CaMg2VO4 (space group #65); PBEsol (remark: not the ground state); K_0 146 GPa
Ba2MgAs2 (space group #36); PET-MAD-S 1.6 (machine-learned potential); K_0 37 GPa
CsSrScI6 (space group #149); PET-OMAD-S (machine-learned potential); K_0 9 GPa
Ba2Al2Se5 (space group #164); rVV10; K_0 40 GPa
HfTi2SiC4 (space group #156); LDA; K_0 181 GPa
AlGaTe5 (space group #82); PET-OMAD-S (machine-learned potential); K_0 22 GPa
SrMgSi4 (space group P6/mmm); PBEsol; K_0 57 GPa
CaLa2Se3 (space group #164); PBEsol; K_0 66 GPa
MgZrIrGa (space group #216); r²SCAN; K_0 152 GPa
Sc3In3HfSe8 (space group #166); PBEsol; K_0 40 GPa
KIrS2 (space group #164); PBEsol; K_0 78 GPa
LaMgSi (space group #109); PET-OMAD-S (machine-learned potential); K_0 61 GPa
CuNbAl2 (space group #123); PET-OMAD-S (machine-learned potential); K_0 132 GPa
SrMg2F6 (space group #162); LDA; K_0 80 GPa
KCd2AlS4 (space group #121); PET-OMat-S+D3(BJ) (machine-learned potential); K_0 41 GPa
MgAuCu2 (space group #119); PBEsol; K_0 123 GPa